{"formula": "a-Si₃N₄ slab terminated by NH₂ (4.3 nm⁻²) and NH (4.3 nm⁻²)", "case": "reaction N-H* + MoO2Br2 → N-MoO2Br* + HBr at a full inhibitor layer of acetic acid (bound by AcOH + NH2* → C2H3O2* + NH3; 4.3 per nm²), less one molecule per cell,, cell footprint 1.16 nm², gas pressure set to 10 Pa", "xc": "transition-state theory on optB88-vdW//r²SCAN+rVV10", "remark": "not checked against measurements; its edge-sharing tetrahedra may be unusually reactive; one patch of a glass that a learned potential made; the slab has a lower form; with estimated vibrations", "Arrhenius activation energy of the surface reaction starting from the adsorbed state at 400 °C [eV]": 1.27, "base-10 logarithm of the unimolecular rate constant from the adsorbed state in s⁻¹ at 400 °C": 3.7, "base-10 logarithm of the reverse rate coefficient in s⁻¹ at 400 °C": 11.4, "log10 of the reactive sticking probability at 400 °C": -4.4}
{"formula": "a-Al₂O₃ (7.2 OH/nm²)", "case": "reaction O-H* + GaMe3 → O-GaMe2* + CH4 (GaMe3 = trimethylgallium) at a full inhibitor layer of (dimethylamino)trimethylsilane (bound by SiMe3(NMe2) + H* → SiC3H9* + C2H7N; 2.7 per nm²), less one molecule per cell,, cell footprint 1.11 nm², gas pressure set to 10 Pa", "xc": "transition-state theory on rev-vdW-DF2//r²SCAN+rVV10", "remark": "not checked against measurements; one patch of a glass that a learned potential made; the slab has a lower form; with estimated vibrations", "Arrhenius activation energy of the surface reaction starting from the adsorbed state at 250 °C [eV]": 0.37, "base-10 logarithm of the unimolecular rate constant from the adsorbed state in s⁻¹ at 250 °C": 9.6, "base-10 logarithm of the reverse rate coefficient in s⁻¹ at 250 °C": -5.8, "Arrhenius activation energy for product desorption into the gas phase at 250 °C [eV]": 0.14, "log10 k in s⁻¹ for the product desorption step at 250 °C": 11.1, "log10 of the reactive sticking probability at 250 °C": -0.4}
{"formula": "pristine Ru(0001)", "case": "reaction HfCl4 → HfCl3* + Cl*, cell footprint 1.01 nm², gas pressure set to 10 Pa", "xc": "transition-state theory on rev-vdW-DF2//r²SCAN+rVV10", "remark": "this method missed its lab check on sticking probabilities; the saddle may be that of another motion", "Arrhenius activation energy of the surface reaction starting from the adsorbed state at 250 °C [eV]": 0.08, "base-10 logarithm of the unimolecular rate constant from the adsorbed state in s⁻¹ at 250 °C": 11.9, "base-10 logarithm of the reverse rate coefficient in s⁻¹ at 250 °C": 11.7, "log10(forward TOF / s⁻¹) at 250 °C, without the back reaction": 4.1}
{"formula": "bare W(110)", "case": "reaction MoO2Cl2 → MoOCl2* + O* at a full inhibitor layer of 3-hexyne (bound by hexyne → C6H9* + ½ H2; 3.4 per nm²), 1.48 nm² cell, gas at 10 Pa", "xc": "transition-state theory on rev-vdW-DF2//r²SCAN+rVV10", "remark": "not checked against measurements; from a constrained structure, not a true saddle; the top may be a constrained point on the way into the layer; with estimated vibrations", "Arrhenius activation energy of the surface reaction starting from the adsorbed state at 400 °C [eV]": 0.60, "base-10 logarithm of the unimolecular rate constant from the adsorbed state in s⁻¹ at 400 °C": 7.5, "base-10 logarithm of the reverse rate coefficient in s⁻¹ at 400 °C": -8.2, "log10 of the reactive sticking probability at 400 °C": -6.2}